Simulation summary

We ran DD-PBE0 on HSE06 geometries on the Nb_Zr-Sc_Zr complex in baddeleyite (ZrO2) (charge -1, spin 1/2, about C1 symmetry, nucleus: Nb with 7 O at 1.96 to 2.31 Å, part of the defect and with the most spin) (remark: transition-metal guests' couplings missed their lab check; much of the isotropic part may be the PAW potential's error; the PAW potential put a test molecule's isotropic part far off; the orbital term is left out, and may be large) and found that its isotropic ⁹³Nb hyperfine coupling a is -229 MHz.

We ran r2SCAN on HSE06 geometries on the Mg_Hf-Nb_Hf complex in monoclinic HfO2 [P2_1/c] (charge -2, spin 1/2, about C1 symmetry, nucleus: Nb with 7 O at 1.92 to 2.31 Å, part of the defect and with the most spin) (remark: transition-metal guests' couplings missed their lab check; much of the isotropic part may be the PAW potential's error; the PAW potential put a test molecule's isotropic part far off; the orbital term is left out, and may be large; in a test radical the isotropic part was over 25% off the all-electron value) and found that its isotropic ⁹³Nb hyperfine coupling a is -271 MHz.

We ran DD-PBE0 on HSE06 geometries on a Nb_Ga center in monoclinic Ga2O3 (charge +1, spin 1/2, on the Ga site with 6 O at a mean 2.00 Å, about Cs symmetry, nucleus: Nb with 6 O at 1.97 to 2.14 Å, part of the defect and with the most spin) (remark: transition-metal guests' couplings missed their lab check; much of the isotropic part may be the PAW potential's error; the PAW potential put a test molecule's isotropic part far off; the orbital term is left out, and may be large) and found that its isotropic ⁹³Nb hyperfine coupling a is -157 MHz.